- Zr$_2$S in P$\bar{3}$m1, trigonal: r2SCAN-L V/N 20.3 Å^3/atom
- Zr$_3$CN$_2$ in P$\bar{3}$m1, trigonal: LDA V/N 11.9 Å^3/atom
- RuCuAl in I4mm: PBEsol V/N 12.8 Å^3/atom
- ordered BaAl$_{1.5}$In$_{0.5}$Se$_2$Te$_2$ in Pm, monoclinic: r²SCAN V/N 33.8 Å^3/atom
- Hf$_2$AlC in R$\bar{3}$m, rhombohedral: r²SCAN V/N 16.5 Å^3/atom
- CaInVF6 in P312, -1.5% uniaxial strain along [0001]: PET-OMat-S (machine-learned potential) V/N 18.4 Å^3/atom
- ordered Sc$_{0.25}$Ga$_{0.5}$Al$_{0.25}$N in P3m1, trigonal: PET-OMat-S (machine-learned potential) V/N 12.2 Å^3/atom
- ReAlPb in I4mm: PET-OMat-S (machine-learned potential) V/N 18.1 Å^3/atom